With Boltzmann equation in r2SCAN, with Al's mass set to 96, we obtain for AlMo(BO3)2 (space group R-3) (temperature: 300, mass of: Al, mass: 96.0) (remark: without scattering by spins) a lattice thermal conductivity along b at 300 K by the Boltzmann equation in r2SCAN, with one element's mass changed of 28.44 W/(m K) and a lattice thermal conductivity along c at 300 K by the Boltzmann equation in r2SCAN, with one element's mass changed of 23.03 W/(m K).
Calculations on SbClF6 (space group C2/m) with r2SCAN+rVV10 yield a density of 3.64 g/cm³, an energy above competing phases of 90 meV/atom and a cohesive energy of 3.09 eV/atom.
Calculations on Cr$_{2}$PtNiO$_{6}$ (space group #146) (temperature: 300) with r2SCAN+U (remark: without scattering by spins) yield a lattice thermal conductivity in its best direction at 300 K by the Boltzmann equation in r2SCAN+U of 28.92 W/(m K), a mean lattice thermal conductivity with one isotope of each element at 300 K by the Boltzmann equation in r2SCAN+U of 29.28 W/(m K), a lattice thermal conductivity along a at 300 K by the Boltzmann equation in r2SCAN+U of 28.92 W/(m K), a lattice thermal conductivity along b at 300 K by the Boltzmann equation in r2SCAN+U of 28.92 W/(m K) and a lattice thermal conductivity along c at 300 K by the Boltzmann equation in r2SCAN+U of 28.91 W/(m K).
Calculations on PdCuO$_{2}$ (space group #53) with r2SCAN+U yield a volume of 11.6 Å³/atom.
Calculations on RbK2Na9Bi4 (space group P4/mmm) with r2SCAN+rVV10 yield a net moment of 0.00 μB/atom.
With r2SCAN meta-GGA, we obtain for a (0001) slab of TmSiO (space group #186) a surface energy of 1.15 J/m2.
With HSE06 hybrid DFT, we obtain for FeB$_{2}$O$_{4}$ (space group #82) an electronic permittivity of 3.35, a lowest optical vibration at Γ of 167 cm⁻¹, a highest vibration at Γ, with the longitudinal shift of 1203 cm⁻¹ and a width of negative permittivity between 770 and 1250 cm⁻¹ of 190 cm⁻¹.
With r2SCAN meta-GGA, we obtain for a (010) slab of CrFeRb$_{4}$O$_{8}$ (space group #11) a surface energy of 0.29 J/m2.
With Boltzmann equation in r2SCAN, we obtain for BeZn$_{3}$S$_{4}$ (space group #215) (temperature: 300) a mean lattice thermal conductivity in r2SCAN at 300 K of 18.0 W/(m K), a lattice thermal conductivity in its worst direction at 300 K by the Boltzmann equation in r2SCAN of 18.01 W/(m K), a ratio of the best direction's lattice thermal conductivity to the worst's at 300 K by the Boltzmann equation in r2SCAN of 1.00, a mean width of the phonons, as a share of their frequency, at 300 K by the Boltzmann equation in r2SCAN of 0.83 % and a share of the lattice thermal conductivity that is tunnelling between modes at 300 K by the Boltzmann equation in r2SCAN of 1.06 %.
With HSE06 hybrid DFT, we obtain for AlN (space group #55) a calculated band gap of 5.49 eV. Experimentally, AlN (2H, P63mc) has a band gap of 6.2 eV (direct).
With HSE06 hybrid DFT, we obtain for AlCuAs$_{4}$ (space group #7) a volume of 22.8 Å³/atom.
With DD-r2SCANH with spin-orbit coupling, we obtain for ScBiO$_{4}$ (space group #113) an excess of the least direct gap over the band gap by DD-r2SCANH of 0.00 eV.
Calculations on RhGeTe (space group Pbca) with HSE06 hybrid DFT yield a calculated least direct gap of 0.81 eV.
With r2SCAN, at 300 K with vibrations, we obtain for Ni$_{8}$TiMg$_{3}$Ge$_{4}$ (space group #221) a volume at 300 K with vibrations by r2SCAN of 12.73 Å³ per atom.
With HSE06 hybrid DFT, we obtain for Pb3As4O9 (space group R3) a volume of 22.4 Å³/atom.
Calculations on AlBeZr$_{3}$C$_{4}$ (space group #160) with r2SCAN+rVV10 yield a volume of 11.7 Å³/atom.
With r2SCAN+rVV10, we obtain for Mg$_{3}$Si$_{2}$Te$_{6}$ (space group #148) a calculated least direct gap of 1.94 eV.
With HSE06 hybrid DFT, we obtain for Bi$_{4}$Ba$_{3}$ (space group #43) a calculated band gap of 0.48 eV.
Calculations on YSr$_{2}$N$_{2}$ (space group #166) with phonons alone in r2SCAN, at 300 K yield a mean free path of electrons at 300 K in r2SCAN, with any correction for spin-orbit coupling of 86.3 nm and a phonon-limited resistivity at 300 K in r2SCAN, with any correction for spin-orbit coupling of 5.96 μΩ cm.
Calculations on CaCuO2 (space group Cmmm) with Meep, on r2SCAN+U with the gap of HSE06 yield a wire-grid extinction ratio at 248 nm of 13.4 dB and a wire-grid transmittance at 248 nm of 60 %.
With r2SCAN meta-GGA, we obtain for B<sub>4</sub>Mn<sub>3</sub>Tc (space group Cmc2<sub>1</sub>) a largest atomic moment of 2.61 μB, a magnetisation of 1.31 T, a size of the spin polarisation at Fermi level of 18 % and a lead of parallel spins over the best other order of 64 meV per magnetic atom.
With r2SCAN meta-GGA, we obtain for Bi2Hg4TaF12 (space group P1) a volume of 19.0 Å³/atom.
Calculations on Al$_{2}$Be$_{2}$CSe$_{3}$ (space group #115) with r2SCAN meta-GGA yield a shear modulus of 64 GPa and a Young's modulus of 156 GPa.
With HSE06 hybrid DFT, we obtain for Pt$_{2}$MgBaO$_{6}$ (space group #193) (temperature: 300) a lattice thermal conductivity in its best direction at 300 K by the Boltzmann equation in HSE06 of 16.07 W/(m K), a mean lattice thermal conductivity with one isotope of each element at 300 K by the Boltzmann equation in HSE06 of 11.92 W/(m K), a share of the heat-carrying phonons' scattering that is by four-phonon collisions at 300 K by the Boltzmann equation in HSE06 of 7.2 %, a free path beyond which half of the heat is carried at 300 K by the Boltzmann equation in HSE06 of 29.4 nm, a lattice thermal conductivity along a at 300 K by the Boltzmann equation in HSE06 of 16.07 W/(m K) and a lattice thermal conductivity along b at 300 K by the Boltzmann equation in HSE06 of 16.07 W/(m K).